Crystal & Case & Functional & Remark & Vacuum level shift relative to the unmodified surface, referenced to the electrostatic potential deep in the slab [eV] \\
\hline
Si(111), with one OH on each top Si atom, after replacing 7.8 OH per nm² by F & 1.15 nm² cell & HSE06//r2SCAN+rVV10 & r2SCAN+rVV10 missed its lab check on level shifts & 2.31 \\
GaN(0001), with NH2 on three in four of the top Ga atoms and NH3 on the rest, after adsorbing 1.0 HF per nm² & 1.05 nm² cell & RPBE//r2SCAN+rVV10 & the polar slab has an unscreened field & -0.13 \\
initially bare tetragonal SrTiO3(001), TiO2-ended, after replacing 5.0 O per nm² by 2 Cl each & 1.21 nm² cell & RPBE//r2SCAN+rVV10 & a rebuilt layer, which a real surface needn't reach & 0.96 \\
hydroxylated monoclinic ZrO2(001), with 7.5 bridging OH per nm², after adsorbing 1.9 HF per nm² & 1.07 nm² cell & HSE06//r2SCAN+rVV10 & - & -0.11 \\
initially adsorbate-free β-Si₃N₄(0001) surface in a rearranged configuration, carrying adsorbed H at 9.3/nm² & 1.50 nm² slab cell & HSE06//r2SCAN+rVV10 & a rebuilt layer, which a real surface needn't reach & -1.18 \\
initially unpassivated, dimerized germanium (100) in the buckled p(2×2) structure, after adsorbing 12.5 iodine atoms per nm² & 1.28 nm² slab cell & rev-vdW-DF2//r2SCAN+rVV10 & a lower structure may exist; a rebuilt layer, which a real surface needn't reach; r2SCAN+rVV10 missed its lab check on level shifts & 0.98 \\
a rearranged form of amorphous Al2O3 with OH, after adsorbing 0.9 HCl per nm² & 1.11 nm² cell & rev-vdW-DF2//r2SCAN+rVV10 & a rebuilt layer, which a real surface needn't reach; one patch of a glass that a learned potential made & 0.16 \\
La₂O₃(0001) (hexagonal), starting from the bare surface, with 5.8 O per square nanometre exchanged for 2 Br apiece & 1.20 nm² slab cell & HSE06//r2SCAN+rVV10 & a rebuilt layer, which a real surface needn't reach & 1.59 \\